Simulation summary

Formula & System & Theory & Remark & Result \\
\hline
amorphous SiO2 with 4.1×10¹⁴ OH/cm² & tetrakis(tert-butoxo)hafnium adsorbed on a full inhibitor layer of (dimethylamino)trimethylsilane (bound by SiMe3(NMe2) + H* → SiC3H9* + C2H7N; 2.8 per nm²), 1.45 nm² cell & transition-state theory on r2SCAN+rVV10 & not checked against measurements; one patch of a glass that a learned potential made; the slab has a lower form; with estimated vibrations & log10 of the molecular desorption rate constant in s⁻¹ at 150 °C 12.4 \\
pristine Ru(0001) & (cyclopentadienyl)tris(dimethylamido)hafnium adsorbed on a full inhibitor layer of butanoic acid (bound by nPrCOOH → C4H7O2* + ½ H2; 6.3 per nm²), 1.57 nm² cell & transition-state theory on optB88-vdW//r2SCAN+rVV10 & not checked against measurements; with estimated vibrations & log10 of the molecular desorption rate constant in s⁻¹ at 150 °C 10.8; log10 of the molecular desorption rate constant in s⁻¹ at 250 °C 12.4 \\
a-Si3N4 slab terminated by NH2 (4.3 nm⁻²) and NH (4.3 nm⁻²) & tetraisopropoxohafnium adsorbed on a full inhibitor layer of acetic acid (bound by AcOH + NH2* → C2H3O2* + NH3; 4.3 per nm²), 1.16 nm² cell & transition-state theory on ωB97M-V//r2SCAN+rVV10 & not checked against measurements; crowded by its periodic images; one patch of a glass that a learned potential made; the slab has a lower form; with estimated vibrations & log10 of the molecular desorption rate constant in s⁻¹ at 150 °C 8.7; log10 of the molecular desorption rate constant in s⁻¹ at 250 °C 11.6 \\